At the GFN1-xTB (tight binding) level, GaSn7Si6Ge10 (P1) (middle pair) (remark: doubtful: it includes the strain energy of another functional's geometry) shows an interaction energy of the pair (negative for attraction) of 0.241 eV.

At the PET-OMat-S (machine-learned potential) level, BiMg7Te8 (P-4m2) (far pair) (remark: doubtful: the cell, or its vacuum, may be too small for this result) shows an interaction energy of the pair (negative for attraction) of 0.230 eV.

According to CHGNet 0.3.0 (machine-learned potential), H4Mn2P2SO9 (P1) (close pair) (remark: not the ground state) has an interaction energy of the pair (negative for attraction) of 0.101 eV.

At the HSE06+D3(BJ) level, Nb6Pd3S16Br2 (P1) (middle pair) (remark: doubtful: it includes the strain energy of another functional's geometry) shows an interaction energy of the pair (negative for attraction) of -0.180 eV.

According to rMS-RPBEl, LuSr5O12 (Cm) (close pair) (remark: doubtful: it includes the strain energy of another functional's geometry) has an interaction energy of the pair (negative for attraction) of -0.213 eV.

At the MACE-MPA-0 (machine-learned potential) level, Fe2Zn25Se27 (Imm2) (close pair) (remark: doubtful: the cells may differ in a second way, such as a distortion that only some of them made, so their differences needn't come from the stated change) shows an interaction energy of the pair (negative for attraction) of -0.006 eV.

At the mBEEF level, Mg4NiB15 (P1) (far pair) (remark: doubtful: it includes the strain energy of another functional's geometry) shows an interaction energy of the pair (negative for attraction) of -1.219 eV.

At the GFN1-xTB (tight binding) level, Ge6Si9Sb (C2/m) (far pair) shows an interaction energy of the pair (negative for attraction) of 0.184 eV.

At the DFT-r2SCAN level, Ga2In6P2As5Te (P3m1) (far pair) (remark: doubtful) shows an interaction energy of the pair (negative for attraction) of 0.275 eV.

At the mBEEF level, Cd16Al2Mg3Te21 (Cm) (far pair) (remark: doubtful: it includes the strain energy of another functional's geometry) shows an interaction energy of the pair (negative for attraction) of 0.200 eV.

According to DFT-HSE06, Mg4Al7Ge (C2) (middle pair) (remark: doubtful: it includes the strain energy of another functional's geometry) has an interaction energy of the pair (negative for attraction) of 0.058 eV.

At the AM05 level, Cd9Hg6Te2Se13 (Cm) (far pair) (remark: doubtful: it includes the strain energy of another functional's geometry) shows an interaction energy of the pair (negative for attraction) of -0.112 eV.

According to DFT-PBEsol, HgIn7P4As4 (P1) (far pair) (remark: doubtful: the cell, or its vacuum, may be too small for this result) has an interaction energy of the pair (negative for attraction) of 0.088 eV.

At the DFT-r2SCAN level, La3Sr3Na3O2F16 (P1) (close pair) shows an interaction energy of the pair (negative for attraction) of -1.611 eV.

According to SevenNet-0 (machine-learned potential), MoNb5Ta2AsP7 (Cm) (close pair) has an interaction energy of the pair (negative for attraction) of 0.013 eV.

At the r2SCAN+D3(BJ) level, Ta9As2Te16 (P1) (close pair) (remark: doubtful: the cells may differ in a second way, such as a distortion that only some of them made, so their differences needn't come from the stated change) shows an interaction energy of the pair (negative for attraction) of 0.043 eV.